Simulation summary

Within r2SCAN+rVV10//rev-vdW-DF2, the reaction Ni(tmeda)Cl* + AlH3Cl* → NiH(tmeda)Cl* + AlH2Cl* on Al-terminated Ni2Al3(10-11) (tmeda: tetramethylethylenediamine) (remark: this method puts whole depositions too far uphill) is found to have a reaction energy (each species adsorbed separately) of 0.07 eV. Within HSE06-D3(BJ)//r2SCAN+rVV10, the reaction N-H* + N-Ta(NMe2)4* → (N)2Ta(NMe2)3* + HNMe2 (later ligand exchange; following N-H* + Ta(NMe2)5 → N-Ta(NMe2)4* + HNMe2; the grafted Ta is bonded to one NH of the surface) on β-Si3N4(0001) with 6.0 NH2 and 6.0 NH per nm² (1.50 nm² cell) (remark: not checked against measurements) is found to have a reaction energy (to the separated products, at the best site found) of 0.57 eV. RuH(PF3)2* → Ru(PF3)2* + H* on Al/Ru-terminated RuAl(110) was studied in optB88-vdW//rev-vdW-DF2 (remark: this method puts whole depositions too far uphill; a pose with a barely broken bond is lower), where its reaction energy (each species adsorbed separately) equals -0.30 eV. the reaction Co(acac)2* → Co(acac)* + acac* on Al/Co-terminated CoAl(110) (acac: acetylacetonate) was studied in rev-vdW-DF2 (remark: this method puts whole depositions too far uphill; the program warned about an electronic state), where its reaction energy (each species adsorbed separately) equals -0.27 eV. scission of surface-bound SiF3N(CH3)2 into surface-bound N(CH3)2 and SiF3 on the Co/Si termination of CoSi2(110) was studied in RPBE//rev-vdW-DF2 (remark: not checked against measurements), where its reaction energy (each species adsorbed separately) equals -0.58 eV. the Langmuir–Hinshelwood step SiH4* + Br* → SiH3* + HBr* on the (321) surface of Mo precovered with 6.3 Br per nm² (simulation cell of 1.11 nm² in the surface plane) was studied in RPBE//rev-vdW-DF2 (remark: not checked against measurements; the layer rearranges into a higher form than its reference, and a lower one may exist; an adsorbed state may be short-lived; it may split as it lands), where its reaction energy (each species adsorbed separately) equals 0.13 eV. Within optB88-vdW//rev-vdW-DF2, chd* → cyclo[CH2CHCHCHCHCH]* + H* over rhodium (111) precovered with 7.9 CO adsorbates per nm² (1.01 nm² cell, chd: 1,3-cyclohexadiene) (remark: not checked against measurements) is found to have a reaction energy (each species adsorbed separately) of -0.22 eV. The reaction Si-H + CH3OH → Si-OCH3 + H2 of one molecule with one Si-H bond in hydrogenated amorphous Si network (H12Si108) in which 10% of the atoms are H (reacting bond 1.5 Å long, chosen for a low transition-state energy, attacked atom Si bonded to H (1.50 Å) and three Si (2.35, 2.45, 2.49 Å), leaving atom H bonded to 1 Si) was studied in r2SCAN on r2SCAN+rVV10 geometries (remark: the same calculation in r2SCAN+rVV10 missed its lab check on reaction energies; a learned potential made the glass; some cells of the glass have a lower form; counted from a lower form of the glass), where its reaction energy (from the free gas and the empty glass, with the by-product removed to the gas, negative if favourable) equals -0.49 eV. The etch step (*Si)2(*SiH)SiH + F2(g) → (*Si)(*SiH)SiHF + *SiF (F2 breaking the Si-Si back bond; doped with P; P in place of a subsurface Si, two bonds from the site) on dimerized Si(100)-(2×1) with one terminal Si-H bond per dimer atom (periodic slab with a lateral area of 1.18 nm²) was studied in rev-vdW-DF2//r2SCAN+rVV10 (remark: not checked against measurements; a state is metallic, and so sensitive to the k-mesh), where its reaction energy (from the separated reactants to the product, at the best site found) equals -6.59 eV. Within rev-vdW-DF2, the reaction Si2H6* → 2 SiH3* on Si-terminated MnP-type RhSi(011) (axes b < a < c) precovered with 4.4 CH2CHCH2 per nm² (simulation cell of 1.58 nm² in the surface plane) (remark: not checked against measurements; an adsorbed state may be short-lived) is found to have a reaction energy (each species adsorbed separately) of -1.30 eV. Within rev-vdW-DF2, the dissociation step *CC(O)CHC(O)O → *OC(O)CHCO + *C on the (111) facet of Pt (remark: not checked against measurements) is found to have a reaction energy (each species adsorbed separately) of -0.44 eV. Within r2SCAN+rVV10, the reaction Ga(CH3)2* + H* → GaCH3* + CH4(g) (elimination from an adsorbed fragment; the group's CH3 leaves with the other site's H) at two bonded surface atoms (In-H and N-Ga(CH3)2) on otherwise uncovered (10-10) surface of InN (1.61 nm² slab cell) (remark: not checked against measurements; a carrier lies partly on the slab's underside; the surface rearranged as it relaxed) is found to have a reaction energy (to the separated products) of 0.39 eV, a reaction energy (to the adsorbed products, before desorption) of 0.14 eV and a desorption energy of the gaseous product of 0.25 eV. the reaction Al(N(CH3)2)(Me-amd)* → Al(Me-amd)* + N(CH3)2* on Al-terminated NiAl(100) (Me-amd: N,N'-dimethylacetamidinate) was studied in r2SCAN+rVV10//rev-vdW-DF2 (remark: this method puts whole depositions too far uphill), where its reaction energy (each species adsorbed separately) equals -0.14 eV. Within optB88-vdW//rev-vdW-DF2, the elementary step HfCl4(ads) + SiI3(ads) → HfCl3(ads) + SiClI3(ads) on Si-terminated HfSi(210) (b < c < a axis setting) (remark: this method puts whole depositions too far uphill; an adsorbate has partly split; a pose with a barely broken bond is lower) is found to have a reaction energy (each species adsorbed separately) of 0.82 eV. The reaction In-O + NH3 → In-NH2 + H-O of one molecule with one In-O bond in vitreous In2O3 (one representative scissile bond (2.15 Å), attacked In centre bound to 5 O, leaving-group O bound to 4 In at 99°, 102° and 107° to the scissile bond) was studied in r2SCAN+rVV10 (remark: this method missed its lab check on reaction energies; a learned potential made the glass; other bonds change too; the search is unsure in glasses with a metal; the attacked bond doesn't fully break), where its reaction energy (from the free gas and the empty glass, negative if favourable) equals 1.56 eV. HCHO* → HCO* + H* on Ru(0001) precovered with 5.9 Cl/nm² (simulation cell of 1.02 nm² in the surface plane) was studied in optB88-vdW//rev-vdW-DF2 (remark: not checked against measurements), where its reaction energy (each species adsorbed separately) equals -0.44 eV. Within r2SCAN+rVV10//rev-vdW-DF2, the TaN(10-11) surface reaction Ta(CH3)3(NH2)Cl2* → Ta(CH3)3(NH)Cl2* + H* (ε phase, N-terminated slab) (remark: this method puts whole depositions too far uphill; a bond is so stretched that an adsorbate may be little more than its pieces; a pose with a barely broken bond is lower) is found to have a reaction energy (each species adsorbed separately) of -1.39 eV. Within PBE0-D3(BJ) on r2SCAN+rVV10 geometries, the reaction Si-O + HBr → Si-Br + H-O of one molecule with one Si-O bond in vitreous La2Si2O7 (local environment of one typical 1.63 Å bond: 4 O around the attacked Si, 1 Si and 2 La around the leaving O, whose remaining bonds make 103° and 134° with that bond) (remark: the same calculation in r2SCAN+rVV10 missed its lab check on reaction energies; a learned potential made the glass; other bonds change too; the search is unsure in glasses with a metal; the molecule splits at another bond first) is found to have a reaction energy (from the free gas and the empty glass, negative if favourable) of 0.70 eV. The reaction Br* + H* → HBr(g) (recombinative desorption) at the two atoms of one dimer (C-Br and C-H) on otherwise H-saturated diamond(001)-2×1 slab (1.01 nm² slab cell) was studied in ωB97M-V//r2SCAN+rVV10 with a CCSD(T) cluster correction (remark: not checked against measurements; the surface rearranged as it relaxed), where its reaction energy (to the separated products) equals 3.22 eV. Within r2SCAN+rVV10, the reaction GeH3* → GeH2* + H* (decomposition of an adsorbed fragment; the group's H moves to a surface Ge atom that is three or more bonds from its site, and its Ge atom bonds to a surface Ge atom that is two bonds from its site) at the two atoms of one dimer (Ge-GeH3 and Ge-H) on otherwise clean Si(001)-2×1, with its top layer of Ge (2.36 nm² cell) (remark: not checked against measurements; a state with two lone dangling bonds may have a lower, spin-polarized form) is found to have a reaction energy of -0.06 eV. the reaction AlH(Me-amd)* → Al(Me-amd)* + H* on Cu(111) (Me-amd: N,N'-dimethylacetamidinate) was studied in optB88-vdW//rev-vdW-DF2 (remark: this method puts whole depositions too far uphill), where its reaction energy (each species adsorbed separately) equals -0.04 eV. Within HSE06-D3(BJ)//r2SCAN+rVV10, the reaction C2H4(g) → C2H4* (addition to dangling bonds; one C atom bonds to each site) at two top atoms that face each other across a trough (bare Si and bare C) on otherwise H-covered 4H-SiC(11-20) (1.07 nm² cell) (remark: not checked against measurements) is found to have a reaction energy (from the separated reactants to the product) of -3.97 eV. Within r2SCAN+rVV10//rev-vdW-DF2, the elementary step CH3CHCH* + * → CH3CCH* + H* on Ir(100) (remark: not checked against measurements) is found to have a reaction energy (each species adsorbed separately) of -1.04 eV. Within r2SCAN+rVV10, the reaction Si-C + H2S → Si-SH + H-C of one molecule with one Si-C bond in amorphous SiOC (9 at.% C, no H, modeled as Si42C10O64) (single typical site, bond length 1.88 Å, target Si coordination: 2 O and 2 C, leaving C coordination: 4 Si, angles to the bond at C: 87°, 109°, 139°) (remark: this method missed its lab check on reaction energies; the glass is a bond-switching model) is found to have a reaction energy (from the free gas and the empty glass, negative if favourable) of 1.24 eV. Within RPBE//rev-vdW-DF2, the surface step Al(CH3)3Cl* → Al(CH3)2Cl* + CH3* on aluminum/copper-terminated θ-CuAl2(101) (remark: this method puts whole depositions too far uphill) is found to have a reaction energy (each species adsorbed separately) of -0.64 eV. Within r2SCAN on r2SCAN+rVV10 geometries, the reaction C=C + NH3 → C(NH2)-CH of one molecule with one C=C bond in amorphous carbon hydrogenated to 36 at.% H (model composition C96H54) (at a representative 1.32 Å double bond between two C, attacked C bonded to 3 C, the second C to 3 C at angles of 116° and 126° to the bond) (remark: the same calculation in r2SCAN+rVV10 missed its lab check on reaction energies; the glass is a bond-switching model) is found to have a reaction energy (from the free gas and the empty glass, negative if favourable) of 1.56 eV. Within rev-vdW-DF2, the reaction TiCpCl3* + Si* → TiCpCl2* + SiCl* on Si/Ti-terminated C54-TiSi2(131) (axes a < b < c) (remark: this method puts whole depositions too far uphill) is found to have a reaction energy (each species adsorbed separately) of -0.46 eV. Within optB88-vdW//rev-vdW-DF2, the reaction Al(MeCp)Cl2* → AlCl2* + (MeCp)* on Al-terminated D023-ZrAl3(110) (remark: this method puts whole depositions too far uphill) is found to have a reaction energy (each species adsorbed separately) of 0.17 eV. Within RPBE//rev-vdW-DF2, the elementary step *SiHBr2 → *SiHBr + *Br on tetragonal-phase MoSi2(110) with mixed Mo/Si termination (remark: not checked against measurements) is found to have a reaction energy (each species adsorbed separately) of -0.35 eV. Within r2SCAN+rVV10, the reaction SiH2Cl2(g) + NH2* → NH(SiH2Cl)* + HCl(g) (exchange with a surface group; the molecule's Si atom gives one of its own H atoms to the leaving group, and takes the surface's) at a surface Al atom on AlN(0001) surface, elsewhere covered by H (H on three top atoms in four, a neighbouring Al bears H, 1.00 nm² cell) (remark: not checked against measurements; the surface rearranged as it relaxed) is found to have a reaction energy (from the separated reactants to the separated products) of -0.11 eV. Within r2SCAN on r2SCAN+rVV10 geometries, the reaction Nb-O + NH3 → Nb-NH2 + H-O of one molecule with one Nb-O bond in vitreous Nb2O5 (minimum over the sampled bonds of this type) (remark: the same calculation in r2SCAN+rVV10 missed its lab check on reaction energies; a learned potential made the glass; the search is unsure in glasses with a metal) is found to have a reaction energy (from the free gas and the empty glass, negative if favourable) of -0.89 eV. The etch step (*Ge)2(*GeI)GeI + F2(g) → (*Ge)2GeIF + *GeIF (F2 breaking the Ge-Ge dimer bond) on dimerized Ge(100)-(2×1) with one terminal Ge-I bond per dimer atom (periodic slab with a lateral area of 1.28 nm²) was studied in HSE06-D3(BJ)//r2SCAN+rVV10 (remark: not checked against measurements), where its reaction energy (from the separated reactants to the product) equals -4.84 eV and its reaction energy (from the separated reactants to the product, at the best site found) equals -5.04 eV.